Computed values

| crystal | case | functional | remark | energy of the heaped or upright form relative to the flat-lying form [eV] |
|---|---|---|---|---|
| Al_5 cluster on clean Si-Co-Si-trilayer-terminated CoSi₂(111) | prior to any reaction with the substrate | RPBE | the same calculation in r2SCAN+rVV10 missed its lab check; the flat form isn't level | 0.95 |
| Nb_2/α-Al₂O₃(0001) (clean surface) | prior to any reaction with the substrate | HSE06+D3(BJ)//r2SCAN+rVV10 | the same calculation in r2SCAN+rVV10 missed its lab check | 0.60 |
| MgO(100)-supported Nb_6 cluster (bare support) | prior to any reaction with the substrate | r2SCAN+rVV10 | this method missed its lab check | -1.08 |
| 5-atom rhenium cluster supported on bare β-Si₃N₄(0001) | prior to any reaction with the substrate | r2SCAN+rVV10 | this method missed its lab check; the surface is metastable, as it has a lower form; the flat form isn't level | 0.13 |
| a 5-atom Rh cluster on bare hexagonal La2O3(0001) | unreacted with the surface | r2SCAN+rVV10 | this method missed its lab check | -0.39 |
| Mn_4 on clean W-terminated WC(0001) | prior to any reaction with the substrate | RPBE | the same calculation in r2SCAN+rVV10 missed its lab check | 0.92 |
| GaAs(110)-supported Mn_2 cluster (bare support) | prior to any reaction with the substrate | r2SCAN+rVV10 | this method missed its lab check; an atom lies within the surface; the heaped form may be barely stable, or a saddle | -0.19 |
| a 5-atom Zn cluster on Ag(111) | unreacted with the surface | r2SCAN+rVV10 | this method missed its lab check | 0.17 |
| TaC(100)-supported Al_4 cluster (bare support) | prior to any reaction with the substrate | r2SCAN+rVV10 | this method missed its lab check | 1.14 |
| Sb_6 cluster supported on a MoTe₂ monolayer | prior to any reaction with the substrate | DFT-PBEsol | the same calculation in r2SCAN+rVV10 missed its lab check; the flat form isn't level | -1.73 |
| a 6-atom Al cluster on bare RuO2(110) | unreacted with the surface | r2SCAN+rVV10 | this method missed its lab check; a larger cell may hold a lower, longer shape; rests on an intact structure that is metastable against reacting with the surface; the slab's magnetism may be an artefact | 0.89 |
| 1T-SnS₂-monolayer-supported Zn2 cluster | prior to any reaction with the substrate | DFT-PBEsol | the same calculation in r2SCAN+rVV10 missed its lab check; the flat form isn't level | -0.22 |
| a 2-atom Re cluster on bare AlN(10-10) | unreacted with the surface | HSE06+D3(BJ)//r2SCAN+rVV10 | the same calculation in r2SCAN+rVV10 missed its lab check | 1.42 |
| W_6/α-MoO₃(010) (clean surface) | prior to any reaction with the substrate | r2SCAN+rVV10 | this method missed its lab check; may include a change of the surface itself; an atom lies within the surface; rests on an intact structure that is metastable against reacting with the surface; the flat form may be barely stable, or a saddle; the flat form isn't level | -1.65 |
| RuAl(110)-supported Pt_4 cluster (bare support) | prior to any reaction with the substrate | r2SCAN+rVV10 | this method missed its lab check; a larger cell may hold a lower, longer shape; the program warned about an electronic state; the slab's magnetism may be an artefact | 1.60 |
| a 4-atom Ni cluster on α-cristobalite SiO2(101) with 2.4 OSiMe3 and 2.4 OH per nm² | unreacted with the surface | DFT-PBEsol | the same calculation in r2SCAN+rVV10 missed its lab check; may include a change of the surface itself; an atom lies within the surface; rests on an intact structure that is metastable against reacting with the surface; the flat form isn't level | 0.01 |
| 4-atom Zn cluster on clean W₂N(001) in the tetragonal β-Mo₂N structure type | prior to any reaction with the substrate | RPBE | the same calculation in r2SCAN+rVV10 missed its lab check; the surface is metastable, as it has a lower form | 1.08 |
| 1T-HfS₂-monolayer-supported Nb6 cluster | prior to any reaction with the substrate | r2SCAN+rVV10 | this method missed its lab check; rests on an intact structure that is metastable against reacting with the surface | -1.13 |
| Zn_4 cluster on graphene | prior to any reaction with the substrate | DFT-PBEsol | the same calculation in r2SCAN+rVV10 missed its lab check | -0.68 |
| adsorbed Re cluster of size n = 6 on Pt(111) | prior to any reaction with the substrate | DFT-PBEsol | the same calculation in r2SCAN+rVV10 missed its lab check | 0.42 |
| 4-atom antimony cluster on oxygen-covered Ru(0001) (1/4 monolayer, hcp hollows, 2×2) | prior to any reaction with the substrate | r2SCAN+rVV10 | this method missed its lab check; the slab's magnetism may be an artefact | 1.85 |
| a 3-atom Nb cluster on a free monolayer of MoS2, with one top S in 16 missing | unreacted with the surface | r2SCAN+rVV10 | this method missed its lab check; rests on an intact structure that is metastable against reacting with the surface; the flat form isn't level | 0.61 |
| cluster of 4 Sb atoms on the clean rutile TiO₂(110) surface | prior to any reaction with the substrate | r2SCAN+rVV10 | this method missed its lab check; depends on the slab's thickness | -0.41 |
| TiC(100)-supported Mn_5 cluster (bare support) | prior to any reaction with the substrate | RPBE | the same calculation in r2SCAN+rVV10 missed its lab check | -0.13 |